HSE06+D3(BJ) gives C8H12Se4 (space group P-1) a calculated band-gap energy of 2.19 eV.
PBE0 gives Hf3PtS6Se2 (space group C2/m) a calculated band-gap energy of 1.99 eV.